DFT results

Task: estimate the r2SCAN+D4 result for CsCaH3 (Pm-3m, No. 221) (under biaxial strain of +1% in the (111) plane) (remark: without LO-TO splitting).
Answer: highest optical phonon frequency at Γ 1003 cm-1

Task: estimate the LDA result for a two-dimensional (2D) nanosheet of FeCl3.
Answer: conduction band minimum below the vacuum level 6.64 eV